First-principles data

Within PBEsol on HSE06 geometries, a Mn dopant on a Ga site paired with an In dopant on a Ga site in wurtzite GaN (space group P63mc, no. 186) (charge +2, spin 1, about C1 symmetry, nucleus: Ga with 4 N at 1.92 to 2.03 Å, 3.19 Å from the atom with the most spin) (remark: the isotropic part lacks core polarization) is found to have an isotropic ⁶⁹Ga hyperfine coupling a of 24.3 MHz and an axial ⁶⁹Ga hyperfine coupling b (A∥ = a + 2b) of 2.37 MHz. Within PBEsol on HSE06 geometries, a Sr dopant on a Ga site in β-Ga2O3 (space group C2/m, no. 12) (charge 0, spin 1/2, on the Ga site with 6 O at a mean 2.00 Å, about C1 symmetry, nucleus: Ga with 6 O at 1.93 to 2.09 Å, 2.09 Å from the atom with the most spin) (remark: a lower, rearranged state exists; the isotropic part lacks core polarization) is found to have an isotropic ⁶⁹Ga hyperfine coupling a of -26.0 MHz and an axial ⁶⁹Ga hyperfine coupling b (A∥ = a + 2b) of 0.45 MHz. A Ga-on-As antisite paired with a Ga-on-As antisite in cubic GaAs (charge -1, spin 1/2, about C1 symmetry, nucleus: Ga with 3 As at 2.45 to 2.53 Å and 1 Ga at 2.54 Å, 2.54 Å from the atom with the most spin) was studied in DD-PBE0 on HSE06 geometries (remark: sensitive to the k-mesh; rough, as it's sensitive to the k-mesh; the isotropic part lacks core polarization), where its isotropic ⁶⁹Ga hyperfine coupling a equals 91.8 MHz and its axial ⁶⁹Ga hyperfine coupling b (A∥ = a + 2b) equals 10.4 MHz.